Calculations on the (010) surface of Ba4SrAu (P21/m) (4.2 Å film) with DFT-PBEsol yield an E_vac − EF of 2.30 eV. Calculations on the (100) surface of WPtNi (No. 107) (5.4 Å film) with vdW-DF-cx yield an E_vac − EF of 4.68 eV. Calculations on the (100) surface of Mg2Zn3S5 (No. 44) (7.7 Å film) with DFT-r2SCAN yield an IP of 6.46 eV. With BLYP, we obtain for the (100) surface of Ir2PdSi2 (No. 127) (17.5 Å film) an E_vac − EF of 4.38 eV. With DFT-PBEsol, we obtain for WVO4 (No. 113) an elastic constant C33 of 426.8 GPa, an elastic constant C44 of 136.2 GPa, a Poisson's ratio νH in the Hill approximation of 0.305, a longitudinal wave speed cL in a polycrystal of 7.448 km s⁻¹, a S-wave velocity of the polycrystalline material of 3.943 km s⁻¹ and a Debye temperature derived from elastic moduli of 603.5 K. Calculations on the (11-20) surface of HgSnS (No. 156) (9.9 Å film) with DFT-PBEsol yield an electron affinity χ of 4.10 eV. With rVV10, we obtain for an atomically thin sheet of NbSiSe (No. 129) (1 layer) a cleavage energy Ecl of 0.49 J/m^2. With DFT-HSE06, we obtain for ZrTi3Ni4In2Sb2 (No. 5) (remark: doubtful) an average electron effective mass of 0.45 m0. Calculations on the (0001) surface of Ta4Mo (No. 166) (14.1 Å film) with EAM (force field) yield a surface energy σ of 2.72 J/m^2. Calculations on the neutral N vacancy (site 3 of 4) in In3AlN4 (No. 31) (32-atom cell, from the pure elements) with DFT-HSE06 (remark: doubtful: it includes the strain energy of another functional's geometry) yield an E_form of 1.86 eV. With DFT-r2SCAN, we obtain for the (11-20) surface of TaNiGa (No. 187) (8.2 Å film) an E_vac − EF of 4.72 eV. With DFT-HSE06, we obtain for TiMo (Pmmn) a theoretical energy band gap of 0.00 eV.